{"compound": "initially bare ZrN(100), after adsorbing 2.4 Cl per nm²", "system": "removal of one surface atom as ZrCl(g), 0.84 nm² cell", "method": "RPBE//r2SCAN+rVV10", "remark": "not checked against measurements; an upper bound", "ΔE_removal at the most favorable site found, with any ligands drawn from the surface [eV]": 7.42}
{"compound": "amorphous Ga2O3", "system": "reaction Ga-O + H2 → Ga-H + H-O of one molecule with one Ga-O bond, at one 1.92 Å bond picked as typical, with the attacked Ga bonded to 5 O, and the leaving O to 3 Ga at angles of 113° and 115° to the bond, before the molecule comes", "method": "r2SCAN+rVV10", "remark": "a learned potential made the glass", "net atomic charge on the attacked Ga (Bader) [e]": 1.98, "Bader charge on the leaving O atom [e]": -1.30}
{"compound": "TaC", "space_group": "Fm-3m", "system": "free-standing 0.67 nm thick (100) film, 3 atomic layers", "method": "PBEsol on rescaled r2SCAN geometries", "remark": "not checked against measurements", "energy ΔE above the bulk crystalline phase (T = 0 K) [eV/atom]": 0.372, "excess energy per unit nominal surface area at 0 K [J m-2]": 1.81}
{"compound": "(110) facet of α-PdCl₂", "system": "reaction Pd* + N2H4(g) → Pd(N2H4)* at a top Pd atom (originally bonded to 4 Cl), lateral cell area of 1.55 nm²", "method": "HSE06-D3(BJ)//r2SCAN+rVV10", "remark": "not checked against measurements", "energy of reaction for ligand uptake [eV]": -0.54}
{"compound": "amorphous In-Ga-Zn oxide (In:Ga:Zn = 2:3:1)", "system": "O atom (bonded to 2 In and 1 Ga; 2.49 Å from the defect) at an O vacancy (charge +2; the missing O was bonded to 1 In, 2 Ga and 1 Zn; nearest metals Zn at 2.2 Å, Ga at 2.3 Å, Ga at 2.3 Å, In at 2.5 Å and Ga at 3.3 Å)", "method": "HSE06 on r2SCAN geometries", "remark": "such values missed their lab check; a learned potential made the glass; includes a lasting rearrangement of the glass", "¹⁷O NMR quadrupolar coupling parameter C_Q [MHz]": 4.96}
{"compound": "zirconium disilicide", "space_group": "Cmcm", "system": "Sn at the Si position, energetically preferred site among the inequivalent ones", "method": "r²SCAN", "remark": "not checked against measurements", "Sn impurity formation energy, referenced to bulk Sn and bulk Si [eV]": 0.54}
{"compound": "Si-substituted wurtzite Zn₀.₆₇Mg₀.₃₃O (cation-site fraction 4.17%) with compensating cation vacancies (cation-site fraction 4.17%)", "system": "zero stress, single Zn₂₈Mg₁₆Si₂O₄₈ SQS, lowest-energy unconstrained switching path found, 48 f.u. reversed", "method": "r2SCAN+rVV10", "remark": "not checked against measurements", "transition-state energy for polarization switching, relative to the initial polar state [meV per formula unit]": 22.2}
{"compound": "pristine Mo(110)", "system": "band of the symmetric C-H stretch of CH3 bonded to three Mo (one mode per cell) at the reacting site after the step AlMe3 → AlMe2* + Me*, lateral cell size 1.1 nm²", "method": "PBEsol", "remark": "not checked against measurements; the product may have lower forms", "IR band intensity per simulation cell (electric field along the surface normal) [km/mol]": 0.6}
{"compound": "reaction ZrCpCl3* + H* → ZrCpCl2* + HCl* on Al-terminated D023-ZrAl3(110)", "method": "optB88-vdW//rev-vdW-DF2", "remark": "the same calculation in rev-vdW-DF2 missed its lab check; the path's real top is probably higher; only an estimate, as no saddle converged", "activation energy Ea (reference: reactants adsorbed separately) [eV]": 1.49}
{"compound": "tungsten diffusing along a symmetric Σ3 (111)[11̄0] tilt boundary in FCC rhodium", "method": "r²SCAN", "remark": "this method missed its lab check", "sum of migration energy along [11̄0] and any defect formation energy [eV]": 3.70, "sum of migration energy along [112̄] and any defect formation energy [eV]": 3.70, "activation energy difference relative to bulk diffusion, along the easiest direction [eV]": -0.47, "activation energy in the easiest direction minus the bulk value, plus the segregation energy [eV]": -0.53}
{"compound": "aluminium nitride", "system": "Ca-Y pair (Ca(Al)–Y(Al)), charge +1, spin 1, about Cs symmetry, nucleus: Ca with 5 N at 2.19 to 2.69 Å, part of the defect, 2.21 Å from the atom with the most spin", "method": "HSE06", "site spin magnetisation (Voronoi-cell integration) [electrons]": 0.099, "local s-channel spin population (PAW-sphere projection) [electrons]": 0.016, "p-projected spin magnetization within the atom's PAW sphere [electrons]": 0.023, "d-projected spin magnetization within the atom's PAW sphere [electrons]": 0.070}
{"compound": "free-standing (100) slab of polar orthorhombic (Pca21) Hf₀.₅Zr₀.₅O₂ with 4 cation layers", "system": "spontaneous polarization along c, Hf/Zr/Hf/Zr plane sequence, top and bottom surfaces each with 2 H₂O added per 26 Å²", "method": "PBEsol on r2SCAN+rVV10 geometries", "remark": "not checked against measurements", "formation energy relative to monoclinic P21/c bulk and gas-phase H₂O at 0 K [meV per cation]": -17.9}
{"compound": "amorphous SiO₂ with a surface OH density of 4.1 nm⁻²", "system": "C atom (in C6H16NSi; bonded to 3 H and C; one of 2 alike) of the adsorbed product of the step O-H* + SiMe3(NEt2) → O-SiMe2(NEt2)* + CH4, coverage 0.69 × 10¹⁴ cm⁻²", "method": "HSE06 ΔSCF on r2SCAN+rVV10 geometries", "remark": "not checked against measurements; one small patch, and a learned potential made the glass; the surface is metastable, as it has a lower form; the product may have lower forms", "core-level C 1s binding-energy shift (relative to C bonded to 3 H and C in gaseous SiMe3(NEt2)) [eV]": -0.18}
{"compound": "tetragonal phase of Hf₀.₅Zr₀.₅O₂ (space group P42/nmc) with N and F substituted on 1.56% and 1.56% of the anion sites, respectively", "system": "zero pressure, one Hf₁₆Zr₁₆O₆₂NF SQS", "method": "r2SCAN+rVV10", "remark": "this method missed its lab check", "total energy relative to the ferroelectric orthorhombic phase (Pca21) [meV per formula unit]": 55.4}
{"compound": "ZnF2(110)", "system": "ligand transfer F* + NbCl5 → Cl* + NbFCl4, which hands Cl to a top Zn atom (originally bonded to 5 F), 1.65 nm² cell", "method": "HSE06-D3(BJ)//r2SCAN+rVV10", "remark": "not checked against measurements; the product has a lower form", "ΔEr from isolated reactants to desorbed products [eV]": 0.06, "product desorption energy [eV]": 1.70}
{"compound": "pristine W(110)", "system": "one impact of a neutral 5 eV F atom, normal incidence, impact line 0.87 Å from a top W atom and 0.84 Å from another W atom 2.1 Å below the top, slab at 0 K", "method": "r2SCAN molecular dynamics", "remark": "not checked against measurements; one trajectory, not a mean", "number of target bonds broken and not re-formed": 0.00}